Calculated properties

monoclinic ZrO2, F_O-Hf_Zr complex, charge 0, spin 1/2, on the O site with 3 Zr at a mean 2.09 Å, about C1 symmetry, nucleus: Zr with 7 O at 2.09 to 2.28 Å, 3.37 Å from the atom with the most spin / PBEsol on HSE06 geometries (remark: hardly checked against measurements for such a metal; much of the isotropic part may be the PAW potential's error; the isotropic part is numerically unsure by about 3 MHz; the orbital term is left out, and may be large; the isotropic part lacks core polarization) / isotropic component of the ⁹¹Zr hyperfine tensor: 14.8 MHz